compound; system; method; remark; E(cation, optimized) − E(cation, neutral geometry) [eV]
gaseous W(CO)2(PH3); name: dicarbonyl(phosphine)tungsten; ωB97M-V//ωB97X-D3(BJ); a ground state's spin is unsure; -0.29